formula & symmetry & case & functional & e²Qq/h of ¹¹⁵In [MHz] & local spin population from Voronoi analysis [electrons] \\
\hline
bixbyite In2O3 & Ia-3 & Mg on In's site next to N on O's site, charge +2, spin 1, on the In site with 6 O at a mean 2.19 Å, about C1 symmetry, nucleus: In with 5 O at 2.09 to 2.19 Å and 1 N at 2.55 Å, 2.55 Å from the atom with the most spin & PBEsol on HSE06 geometries & 264 & 0.021 \\
ZnGaInO$_4$ & No. 10 & Li$_{Zn}$-Mg$_{Zn}$, Ga and Zn ordered in rows, charge 0, spin 1/2, about C1 symmetry, nucleus: In with 6 O at 2.14 to 2.26 Å, 3.11 Å from the atom with the most spin & r2SCAN on HSE06 geometries & 200 & -0.003 \\